| Compound | Space group | Theory | Reflectivity (450 nm) [%] | Reflectivity (550 nm) [%] | Reflectivity (633 nm) [%] | Reflectivity (650 nm) [%] |
|---|---|---|---|---|---|---|
| Au1 Zn8 | I4/mmm | r2SCAN meta-GGA | 81 | 89 | 90 | 90 |
| Ba1 P2 Rh1 Ru1 | I-4m2 | r2SCAN meta-GGA | 38 | 43 | 43 | 42 |